Computed values

| crystal | symmetry | functional | result |
|---|---|---|---|
| tetragonal Zn<sub>3</sub>Al | P4/mmm, No. 123 | r2SCAN | R(450 nm) 81 %; R(550 nm) 75 %; R(633 nm) 86 %; R(650 nm) 89 % |
| SrYAuSe3 | P21/m | r²SCAN+rVV10 | K<sub>0</sub> 52 GPa |
| hexagonal SrCu<sub>2</sub>Ga<sub>3</sub> | P6/mmm, No. 191 | r2SCAN | plasma frequency ω<sub>p</sub> 6.10 eV; rms Fermi velocity ⟨v_F²⟩^(1/2) 9.71 ×10⁵ m/s; interconnect figure of merit ρλ 13.2 ×10⁻¹⁶ Ω m²; lowest plasma frequency ω<sub>p</sub> 6.08 eV; highest plasma frequency ω<sub>p</sub> in any direction 6.11 eV; ρ × λ (best axis) 13.2 ×10⁻¹⁶ Ω m² |
| rhombohedral Tl<sub>5</sub>BiF<sub>8</sub> | R-3m, No. 166 | r2SCAN | number of 6p electrons per bismuth atom in filled states 1.0; DOS-weighted average of E − E<sub>VBM</sub> over occupied Bi 6p states -4.29 eV; number of 2p electrons per fluorine atom in filled states 5.6; DOS-weighted average of E − E<sub>VBM</sub> over occupied F 2p states -2.89 eV |
| orthorhombic Sr<sub>5</sub>Ca<sub>2</sub>Mg | Pbam, No. 55 | r2SCAN | average atomic basin volume of strontium from Bader analysis 35.2 Å3; average atomic basin volume of calcium from Bader analysis 68.1 Å3; average atomic basin volume of magnesium from Bader analysis 74.6 Å3 |
| La3Pd3Ge | Imm2 | r2SCAN | stiffness coefficient c<sub>11</sub> 104 GPa; stiffness coefficient c<sub>12</sub> 54.9 GPa; stiffness coefficient c<sub>13</sub> 57.0 GPa; stiffness coefficient c<sub>22</sub> 105 GPa; stiffness coefficient c<sub>23</sub> 67.9 GPa; stiffness coefficient c<sub>33</sub> 85.3 GPa |
| trigonal BaCaMgF<sub>6</sub> | P-31c, No. 163 | r2SCAN | hole effective mass in the ab plane 13 m₀; m<sub>h</sub>* (∥ c) 9.4 m₀ |
| Yb2SI2 | R-3m | r²SCAN+rVV10 | hole effective mass in the ab plane 9.8 m₀ |